DFT results

Formula  Space group  Case  Method  Remark  Result
bare TiN(100)  -  reaction BCl3 → BCl2* + Cl* (dissociative adsorption), 1.16 nm² cell  transition-state theory on RPBE//r2SCAN+rVV10  r2SCAN+rVV10 missed its lab check on barriers; its electronic state is in doubt  log10 of the surface reaction rate constant in s⁻¹, starting from the adsorbed state, at 100 °C 10.8; log10 of the surface reaction rate constant in s⁻¹, starting from the adsorbed state, at 200 °C 11.2; log10 of the surface reaction rate constant in s⁻¹, starting from the adsorbed state, at 300 °C 11.5; log10 of the surface reaction rate constant in s⁻¹, starting from the adsorbed state, at 400 °C 11.7
hydrogen-free silicon oxycarbide glass with 9 atomic percent carbon (simulated as Si₄₂C₁₀O₆₄)  -  reaction Si-C + HCl → Si-Cl + H-C of one molecule with one Si-C bond, at one 1.97 Å bond picked for a low transition state, with the attacked Si bonded to 2 O and 2 C, and the leaving C to 4 Si at angles of 84°, 104° and 129° to the bond, at the transition state  r2SCAN+rVV10  the glass is a bond-switching model  imaginary-mode wavenumber with the rest of the host held rigid 412 cm-1; distance between the attacked Si and the leaving C 2.34 Å; d(Si–Cl) between the attacked atom and the Cl from the molecule 2.67 Å; separation between the incoming molecule's Cl and the transferred H 1.72 Å; leaving C–transferred H separation 1.29 Å
Mo₃Si  Pm3̄n, cubic  iridium diffusion by exchange with a vacancy, on Mo's site, paired with a vacancy of Mo, rich limits set by the pure elements or spontaneous vacancies, ignoring other compounds  PBEsol on r2SCAN geometries  the same calculation in r2SCAN missed its lab check; an upper bound; diffusion in real samples may be far faster  Ea for diffusion, equilibrium cv, Mo-rich 4.48 eV; Ea for diffusion, equilibrium cv, Si-rich 3.98 eV
monoclinic (P21/c) HfO2 with Sc on 6.25% of the cation sites and compensating vacancies on 1.56% of the O sites  -  clamped to the polar phase's (111) plane at +1% biaxial strain, in its own lowest orientation, one quasi-random Hf30Sc2O63 cell  r2SCAN+rVV10  not checked against measurements  total energy relative to the ferroelectric orthorhombic (Pca2_1) film 27.1 meV per formula unit
theta-Al₂O₃  -  oxygen divacancy (Va_O–Va_O), charge -1, spin 1/2, on the O site with 3 Al at a mean 1.83 Å and the O site with 3 Al at a mean 1.79 Å, about C1 symmetry, nucleus: Al with 3 O at 1.79 to 1.84 Å, 3.15 Å from the atom with the most spin  r2SCAN on HSE06 geometries  -  aluminum-27 nuclear quadrupole coupling eQV_zz/h 11.8 MHz; ∫(ρ↑ − ρ↓) dV over the atom's Voronoi cell 0.132 electrons
reaction Si(CH3)2(N(C(CH3)(NCH(CH3)2))(CH(CH3)2))* → iPr-amd* + Si(CH3)2* on Co(0001)  -  iPr-amd: N,N'-diisopropylacetamidinate  RPBE//rev-vdW-DF2  -  activation barrier relative to the adsorbed reactant 0.75 eV
amorphous In-Ga-Zn-O (In:Ga:Zn = 2:1:2)  -  O atom (bonded to 1 In, 1 Ga and 1 Zn; 3.19 Å from the defect) at an O vacancy holding two H (charge +2; as one H on metal and a hydroxyl; the missing O was bonded to 1 In, 1 Ga and 1 Zn; nearest metals Ga at 1.7 Å, In at 2.3 Å, Zn at 2.4 Å, In at 3.3 Å and Zn at 3.4 Å)  DFT (r2SCAN)  such values missed their lab check; a learned potential made the glass  oxygen-17 quadrupolar coupling C_Q 5.42 MHz; quadrupolar asymmetry 0.53
InGaZnO₄  P2/m, monoclinic  tungsten–tin complex (W_In–Sn_Ga), with its cations ordered, on the In site with 6 O neighbours at a mean 2.19 Å, net spin 1 μB at charge +3 and 2 μB at charge +2  DFT (r2SCAN)  the same atoms are lower as another defect; the pair isn't bound at some charges; such barriers missed their lab check, and real ones can be far lower  classical thermal barrier for hole capture from the 1D configuration-coordinate model, starting charge state +2 0.14 eV
the gas-phase reaction Ru(C2H5)Cp(CO)2 + SiH(OSiH3)3 → RuH(C2H5)(CO)2 + Si(OSiH3)3(cyclo[CHCHCHCHCH])  -  second reactant: a molecular model of a hydride; surface modeled: silica  transition-state theory with Eckart tunneling on ωB97M-V//ωB97X-D3(BJ)  not checked against measurements  log10 of the high-pressure-limit rate constant (cm³ molecule⁻¹ s⁻¹) at 100 °C -42.8; log10 of the high-pressure-limit rate constant (cm³ molecule⁻¹ s⁻¹) at 200 °C -37.4; log10 of the high-pressure-limit rate constant (cm³ molecule⁻¹ s⁻¹) at 300 °C -33.8; log10 of the high-pressure-limit rate constant (cm³ molecule⁻¹ s⁻¹) at 400 °C -31.2
indium zinc oxide (amorphous, 1 In per 2 Zn)  -  O atom (bonded to 1 In and 3 Zn; 3.16 Å from the defect) at an O vacancy holding one H (charge +1; as H on metal; the missing O was bonded to 2 In and 2 Zn; nearest metals Zn at 1.9 Å, In at 2.3 Å, Zn at 2.6 Å, In at 2.7 Å and Zn at 3.1 Å)  DFT (r2SCAN)  such values missed their lab check; a learned potential made the glass  oxygen-17 quadrupolar coupling C_Q -2.29 MHz; quadrupolar asymmetry 0.66
gallium zinc oxide (amorphous, 5 Ga per 1 Zn)  -  O atom (bonded to 2 Ga and 1 Zn; 2.46 Å from the defect) at interstitial H (charge -1; as H on metal; nearest metals Ga at 1.5 Å, Zn at 2.1 Å, Ga at 2.5 Å, Ga at 2.8 Å and Ga at 2.9 Å)  HSE06 on r2SCAN geometries  such values missed their lab check; a learned potential made the glass; usually not the lowest form at this charge  oxygen-17 quadrupolar coupling C_Q 5.49 MHz
wet-etch step in which H₃PO₄(aq) and H₃O⁺(aq) together cleave the B-O bond of BF₂-OSi(OH)₃ (model cluster for borosilicate glass)  -  3 further explicit waters, etchant at 1 mol/L, its parts already together, associative path  ωB97M-V/C-PCM//B3LYP-D4  this method missed its lab check; the change with temperature is unreliable  log10 of the pseudo-first-order Eyring rate constant per bond in s⁻¹ at 80 °C and 1 mol/L preassociated etchant 4.1; log10 of the pseudo-first-order Eyring rate constant per bond in s⁻¹ at 160 °C and 1 mol/L preassociated etchant 3.7
Au  Fm3̄m, cubic  bismuth substitutional  PBEsol on r2SCAN geometries  not checked against measurements  heat of solution of Bi from bulk bismuth 0.35 eV
formation of Si(SiH₃)(OSiH₃)₂(OP(O)(OH)₂) and SiH₃(OH) from H₃PO₄ and Si(SiH₃)(OSiH₃)₃ in water  -  undissociated molecules at 1 mol/L in pure water, no explicit solvent  r2SCAN-D4/SMD//B3LYP-D4  checked against only a few measurements  Gibbs free energy change for the reaction at 25 °C 15.5 kJ mol⁻¹
Ir(111), with a quarter layer of O in fcc hollows (2×2)  -  surface O atom (bonded to Ir, and to Ti of the adsorbate; 0.7 Å above the adsorbate-free surface's top heavy atom) beside intact adsorbed Ti(OMe)4, coverage 0.98 per nm²  r2SCAN on r2SCAN+rVV10 geometries  a bond of the surface opens  ground-state q_Bader(O) -0.93 e; O Bader charge (core-hole state, incl. hole charge) -0.65 e
wurtzite ZnO  P6₃mc, hexagonal  vacancy–sulfur complex (Va_O–S_O), net spin 1 μB at charge +1 and 0 μB at charge 0  DD-r2SCAN + one-dimensional multiphonon theory with HSE06 coupling  one charge is never the lowest (negative U); near or past the s-wave limit, so it only shows fast capture; such values missed their lab check badly, and real capture can be far faster  electron capture cross section by direct multiphonon emission at 300 K for the defect in charge state +1 1.6e-12 cm²
wurtzite GaN  -  oxygen–iron complex (O_N–Fe_Ga), in its lowest form at each charge  DFT (r2SCAN)  not checked against measurements  V_rel (q = +1, EF = VBM) 1.6 Å^3; relaxation volume of the defect with charge +1, electron chemical potential at the CBM 7.3 Å^3; dΔE_f/dε for (001) in-plane biaxial strain (positive in tension), q = +1, εF = 0 at the VBM -72 meV/%; lowest slope of formation energy vs. tensile strain among defect orientations, uniaxial stress along [100], charge +1, Fermi level at the valence band maximum -28 meV/%; maximum strain derivative of the defect formation energy over orientations, uniaxial tension along [100], charge state +1, Fermi level at the VBM -17 meV/%
La₂O₃ in non-crystalline form  -  reaction La-O + CH3OH → La-OCH3 + H-O of one molecule with one La-O bond, at one 2.36 Å bond picked for a low transition state, with the attacked La bonded to 6 O, and the leaving O to 4 La at angles of 98°, 102° and 103° to the bond  r2SCAN+rVV10  a learned potential made the glass; the molecule falls apart with no barrier; the attacked bond doesn't fully break  calculated zone-center band gap of the reacted supercell 3.56 eV
2H-WSe₂ (space group P63/mmc) with Ge replacing 2.08% of the Se atoms (6.7×10²⁰ cm⁻³)  -  bulk layered crystal, periodic array of neutral dopants, at the undoped r2SCAN+rVV10 lattice, no spin-orbit coupling  LAK on r2SCAN+rVV10 geometries  not checked against measurements; the valence band edge is ill-defined  Ev(doped) − Ev(undoped) for the lowest sublevel of the split edge -0.104 eV; spectral weight in the lowest-energy level arising from valence band edge splitting 77 %; Ev(doped) − Ev(undoped) for the second-lowest sublevel of the split edge 0.553 eV; SW of the 2nd-lowest VBM sublevel 21 %
indium gallium oxide (amorphous, 1 In per 2 Ga)  -  O atom (of a hydroxyl; neighbours Ga at 1.85 Å (which has 4 O), In at 2.15 Å (6 O); H at 0.974 Å; 0.97 Å from the defect) at interstitial H (charge +1; as a hydroxyl; nearest metals Ga at 2.4 Å, In at 2.6 Å, In at 2.7 Å, In at 3.0 Å and Ga at 3.1 Å)  LAK ΔSCF on r2SCAN geometries  a learned potential made the glass; without the cell's charged background, about 0.2 eV higher per unit of positive charge  oxygen 1s core-level binding energy minus its mean value in the film without defects 1.93 eV
aminated monoclinic HfO₂(001) slab with 3.8 NH₂ and 3.8 OH per nm², both in bridge sites  -  O atom (in C6O6W; bonded to C; 3.3 Å above the adsorbate-free surface's top heavy atom; one of 3 alike) of reacted W(CO)6 (turned into C6H2NO6W (with NH2 from the slab, on Hf)), coverage 0.95 per nm²  r2SCAN ΔSCF on r2SCAN+rVV10 geometries  its lab check passed, but had no case like this; the surface is metastable, as it has a lower form; other products may be lower  O 1s core-level binding energy (CLBE, from the surface's pre-adsorption vacuum level, aligned to one measured peak) 537.79 eV; O 1s binding energy shift relative to the substrate peak 3.08 eV; initial-state term of ΔEB(O 1s) relative to the substrate line 2.50 eV; ΔBE_final(O 1s) vs. substrate peak 0.58 eV
the reaction CH3OH* → CH3* + OH* on Rh(111) precovered with 2.5 Me-amd per nm²  -  1.57 nm² cell, Me-amd: N,N'-dimethylacetamidinate  RPBE//rev-vdW-DF2  the barrier may be too high, as the path starts above the reactants' lowest state; it binds differently on the clean surface; the clean surface's cell may differ in width  ETS(covered) − ETS(clean), both relative to the gas phase 0.34 eV
amorphous In-Ga-Zn-O (In:Ga:Zn = 3:2:1)  -  O atom (bonded to 1 In and 2 Ga; 2.81 Å from the defect) at an O vacancy with one H 2.8 Å away (charge -1; as H on metal; the missing O was bonded to 4 In; the metals nearest to the vacant site are In at 1.7 Å, In at 2.0 Å, In at 2.2 Å, In at 2.4 Å and Ga at 3.4 Å)  DFT (r2SCAN)  such values missed their lab check; a learned potential made the glass; it may ionize in a larger cell; metals trap two of the electrons, and in HSE06 such forms are almost never as stable as charge +1  oxygen-17 quadrupolar coupling C_Q 4.91 MHz; quadrupolar asymmetry 0.51
RuSi  Pm3̄m, cubic  in uniaxial strain normal to (111), lateral lattice held  DFT (r2SCAN)  past the first instability in r2SCAN  strain energy at 45% tensile strain 982.3 meV/atom; strain energy at 48% tensile strain 1060.1 meV/atom; strain energy at 51% tensile strain 1138.0 meV/atom; strain energy at 54% tensile strain 1216.0 meV/atom; strain energy at 57% tensile strain 1294.1 meV/atom; strain energy at 60% tensile strain 1372.1 meV/atom